First-principles data

DFT (PBEsol) gives ZnCoRhTa [I-4m2, no. 119] (under 5 GPa) (remark: without LO-TO splitting) an ω_max(Γ) of 239 1/cm.